{"formula": "CsTl2F7", "sg": "I4/mmm", "xc": "r²SCAN", "volume [Å³/atom]": 16}
{"formula": "RbCa(OH)3", "sg": "P1", "xc": "r2SCAN+rVV10", "volume [Å³/atom]": 12}